First-principles data

| compound | space group | theory | remark | highest Γ-point phonon frequency [cm-1] |
|---|---|---|---|---|
| Ag₂Sr₂PSb | No. 187 | MACE-MPA-0 (machine-learned potential) | without LO-TO splitting | 181 |